Calculated properties

* sillimanite (Al2SiO5): LDA electron effective mass m* 0.41 m_0